{"formula": "MoSe2/WSe2/MoSe2 trilayer with AbA BcB CbC stacking (bottom to top)", "case": "stacking listed bottom to top, anions in uppercase, layers strained to a common in-plane lattice constant", "xc": "LDA", "remark": "not checked against measurements", "VBM energy with the top-side vacuum level set to zero [eV]": -5.192, "conduction band minimum relative to the top vacuum level [eV]": -4.235}
{"formula": "SiOCH, modeled as methylated amorphous SiO2 with 2.8 Si-CH3 and 1.4 OH per nm²", "case": "reaction O-H* + Ru(C6H6)(chd) → O-Ru(C6H6)(chd·H)* (Ru(C6H6)(chd) = (benzene)(1,3-cyclohexadiene)ruthenium) at a full inhibitor layer of bis(dimethylamino)dimethylsilane (bound by SiMe2(NMe2)2 + H* → SiC4H12N* + C2H7N; 0.7 per nm²), A = 1.45 nm² per cell", "xc": "optB88-vdW//r2SCAN+rVV10", "remark": "not checked against measurements; one patch of a glass that a learned potential made; the slab may have a lower form", "adsorbed-product state energy with respect to the isolated reactants [eV]": -0.48}
{"formula": "Pt", "sg": "Fm-3m", "case": "Zr on Pt's site", "xc": "PBEsol", "remark": "this method missed its lab check", "hydrostatic strain-induced shift in formation energy at ΔV/V = -1.5% [meV]": 109, "hydrostatic strain-induced shift in formation energy at ΔV/V = +1.5% [meV]": -106, "change in defect formation energy at -2% biaxial strain in the (111) plane [meV]": 171, "change in defect formation energy at +2% biaxial strain in the (111) plane [meV]": -51, "change in defect formation energy at -1% strain under uniaxial stress along [100] [meV]": 14, "change in defect formation energy at +1% strain under uniaxial stress along [100] [meV]": -12}
{"formula": "bare Ru(0001)", "case": "N atom (in C2H6N; bonded to 2 C, and to 2 Ru of the surface) of the adsorbed product of the step Ti(NMe2)4 → Ti(NMe2)3* + NMe2*, coverage 0.99 per nm²", "xc": "RPBE ΔSCF on r2SCAN+rVV10 geometries", "remark": "not checked against measurements; the product may have lower forms", "Fermi-referenced N 1s BE plus the adsorbate-free surface's work function, minus the 1s BE of nitrogen bonded to 2 C and Ti in gas-phase TDMAT [eV]": 0.58}
{"formula": "amorphous In-Ga-Zn oxide (In:Ga:Zn = 1:1:4)", "case": "In atom (bonded to 5 O; 3.64 Å from the defect) at an O vacancy (charge +2; the missing O was bonded to 1 Ga and 3 Zn; nearest metals Zn at 1.8 Å, Zn at 2.3 Å, Zn at 2.3 Å, Ga at 2.3 Å and Ga at 3.2 Å)", "xc": "LAK on r2SCAN geometries", "remark": "such values missed their lab check, which had only other elements; a learned potential made the glass; includes a lasting rearrangement of the glass", "¹¹⁵In quadrupolar coupling constant C_Q [MHz]": 200}
{"formula": "interstitial O in amorphous InGaZnO4 of low density (5.24 g/cm³)", "case": "at a site where it rests at charge 0 as a peroxide ion, with O bonded to Ga at 1.94 Å, Ga at 1.97 Å, and O bonded to Zn at 1.97 Å, In at 2.34 Å, Fermi level at the conduction band minimum, against ½O2", "xc": "HISS", "remark": "a learned potential made the glass; not checked against measurements, and a related check on crystals missed; a single hole may be bound too weakly; one site in one model; includes a lasting rearrangement of the glass", "formation energy of the defect in the -1 charge state [eV]": -0.30}
{"formula": "GaN", "case": "nearest-neighbor P_N–B_Ga pair, charge state 0", "xc": "r2SCAN", "N Bader charge (mean of 3 atoms, 2.1 Å from defect centre) [e]": -1.73, "Ga Bader charge (mean of 3 atoms, 2.8 Å from defect centre) [e]": 1.43, "Q_Ga (Bader, single atom at r = 3.0 Å from the defect centre) [e]": 1.61, "Q_N (Bader, single atom at r = 3.2 Å from the defect centre) [e]": -1.61, "Ga Bader charge (mean of 4 atoms, 3.2 Å from defect centre) [e]": 1.60, "Ga Bader charge (mean of 2 atoms, 3.6 Å from defect centre) [e]": 1.61}
{"formula": "CH3CH2CHC* → CH3CHCHC* + H* on N/Ti-terminated TiN(100)", "xc": "harmonic transition-state theory on RPBE//rev-vdW-DF2", "base-10 logarithm of the forward reaction rate constant in s⁻¹ at 200 °C": -2.4, "base-10 logarithm of the forward reaction rate constant in s⁻¹ at 300 °C": 0.2, "base-10 logarithm of the forward reaction rate constant in s⁻¹ at 400 °C": 2.0, "log10 of the reverse rate coefficient in s⁻¹ per surface site at 300 °C, for unit coverages of the reacting species": 9.0}